Calculated properties

Compound & Case & Theory & Remark & Shortest bond length Hf-O [Å] & Longest bond length Hf-O [Å] & Bond length Hf-F [Å] & Bond length Hf-Cl (to the adsorbate) [Å] \\
\hline
F-terminated amorphous HfO$_2$ (6.7 F nm⁻²) & surface Hf atom (bonded to 5 O and F, and to Cl of the adsorbate; 3.4 Å below the adsorbate-free surface's top heavy atom) beside intact adsorbed SiMe3Cl, coverage 0.84 per nm² & r²SCAN+rVV10 & one small patch, and a learned potential made the glass; the surface is metastable, as it has a lower form & 1.96 & 2.53 & 2.10 & 2.87 \\